cubic yttrium(III) oxide, interstitial hydrogen atom, charge 0, spin 1/2, about C3 symmetry, nucleus: Y with 6 O at 2.25 to 2.33 Å, 4.43 Å from the atom with the most spin, mean of 3 alike by PBEsol on HSE06 geometries (remark: this charge is never the stable one; the isotropic part lacks core polarization) → isotropic part of the ⁸⁹Y hyperfine tensor -2.47 MHz, anisotropic ⁸⁹Y hyperfine parameter b (A∥ = a + 2b) -0.29 MHz